When CuIn2Se3Cl (Cm) is calculated with DFT (r2SCAN), the computed Kane energy at the minimum direct band gap is 1.45 eV.

When AlCr6Rh3O24 (R3) is calculated with r2SCAN+U, the computed Kane energy at the minimum direct band gap is 0.05 eV, the computed absorption onset relative to the band gap is 0.06 eV, the 589 nm birefringence is 0.610 and the RI at 589 nm is 3.14.

When Na2SrMg2Ge2 (R-3m) is calculated with DFT (r2SCAN), the computed Kane energy at the minimum direct band gap is 4.44 eV.

When Tl4CdNb2O8 (C2/m) is calculated with DFT (r2SCAN), the computed Kane energy at the minimum direct band gap is 0.18 eV.

We ran r2SCAN+rVV10 on Mg3P16Te3 (Pmn21) and found that its computed Kane energy at the minimum direct band gap is 1.33 eV.

When Cu12Ti4SiO16 (I23) is calculated with DFT (r2SCAN), the computed Kane energy at the minimum direct band gap is 0.01 eV.

We ran r2SCAN+U on La2FeRhO6 (P21/c) and found that its computed Kane energy at the minimum direct band gap is 0.05 eV, its computed absorption onset relative to the band gap is 0.14 eV, its 589 nm birefringence is 0.506 and its RI at 589 nm is 2.82.

We ran r2SCAN+rVV10 on Ba6Y17InO32 (Pm) and found that its computed Kane energy at the minimum direct band gap is 0.00 eV.

We ran r2SCAN+rVV10 on BaTb2S4 (Pnma) (remark: 4f levels left out) and found that its computed Kane energy at the minimum direct band gap is 0.00 eV.

We ran DFT (r2SCAN) on Pb2TiO4 (P4_2/mbc) and found that its computed Kane energy at the minimum direct band gap is 0.00 eV.

When Zn3Ge2Te5 (R3m) is calculated with DFT (r2SCAN), the computed Kane energy at the minimum direct band gap is 3.67 eV.

We ran DFT (r2SCAN) on LaSbS4 (Pc) and found that its computed Kane energy at the minimum direct band gap is 0.20 eV.

When DyHS (P63/mmc) is calculated with r2SCAN+rVV10 (remark: 4f levels left out), the computed Kane energy at the minimum direct band gap is 0.02 eV.

We ran r2SCAN+U on trititanium pentaoxide (Cc) and found that its computed Kane energy at the minimum direct band gap is 0.02 eV, its computed absorption onset relative to the band gap is 0.04 eV, its 589 nm birefringence is 0.183 and its RI at 589 nm is 2.06. When Ti3O5 (C2/m) is measured, the refractive index is 2.32 (at 589 nm, greatest principal value).

We ran r2SCAN+rVV10 on In2PTe (P-3m1) and found that its computed Kane energy at the minimum direct band gap is 2.87 eV.

When Cr3Rh2O12 (P2_1/c) is calculated with r2SCAN+U, the computed Kane energy at the minimum direct band gap is 0.00 eV, the computed absorption onset relative to the band gap is 0.12 eV, the 589 nm birefringence is 0.066 and the RI at 589 nm is 2.99.